First-principles data

## rhombohedral SnZnS₂ (space group R3m), (0001) plane strained biaxially by -0.75%
LC-ωPBE results
theoretical minimum direct band gap: 6.312 eV

## hexagonal Ca₂AuCuP₂ (space group P6̄m2)
r2SCAN+SOC results
ΔEf: -0.99 eV per atom

## monoclinic CdSnZn₂Te₄ (space group C2/m), (010) plane strained biaxially by +1%
r²SCAN results
longest Sn bond length in the first coordination shell: 3.107 Å
εzz (z normal to the (010) plane): -0.834 %

## monoclinic WAlO₄ (space group C2/m), (010) plane strained biaxially by +0.5%
GGA-PBEsol results
lowest optical-branch frequency at the BZ center (negative for an imaginary mode): 155.2 cm^-1

## orthorhombic Sr₄SiGeO₈ (space group F222), +2.25% shear, axes [100] and [001]
PET-OMat-S (machine-learned potential) results
E(ε) − E(0): 0.788 meV per atom
shear stress τ: 0.711 GPa

## rhombohedral Hf₂SnSe₆ (space group R3̄)
LDA results
near-Fermi-level density of states (DOS, window half-width ≈ 0.2 eV): 0.217 states/eV per atom

## cubic Ru₂GaAl (space group Fm3̄m), keeping the Co₂GaAl lattice
r²SCAN results
lowest optical-branch frequency at the BZ center (negative for an imaginary mode): 261.5 cm^-1

## tetragonal TaNbCu₃Al₃ (space group P4mm), (001) plane strained biaxially by -3%
HSEsol results
volume per atom: 14.0 Å³ per atom

## tetragonal YZrPt (space group P4/nmm)
PET-OMat-S (machine-learned potential) results
ΔEf: -0.83 eV per atom

## AgBC4N4 (space group P-43m)
r²SCAN results
remark: without LO-TO splitting
ω_max(Γ): 2321 cm^-1

## tetragonal Cu₂InAlS₄ (space group I4̄2m)
HISS results
average electron effective mass: 0.24 m_0

## trigonal KGaPH (space group P3m1)
evGW@r2SCAN results
theoretical VBM–CBM gap: 3.57 eV

## Zn3TeO2 (space group Cmc21)
GGA-PBEsol results
polycrystalline longitudinal sound velocity: 4.728 km s⁻¹
polycrystalline shear wave velocity: 2.201 km s⁻¹
Debye temperature derived from elastic moduli: 295.0 K

## CuAu-ordered GaAlAs₂, (100) plane strained biaxially by -0.75%
PET-OMat-S (machine-learned potential) results
E(ε) − E(0): 1.125 meV per atom
avg. in-plane stress (+ = tension): -1.028 GPa

## rhombohedral InAl₃As₂Sb₂ (space group R3m), pressurized to 3 GPa
r²SCAN results
lowest optical-branch frequency at the BZ center (negative for an imaginary mode): 40.53 cm^-1

## tetragonal BaTiRuAs₂ (space group I4̄m2)
SCAN results
theoretical VBM–CBM gap: 0.00 eV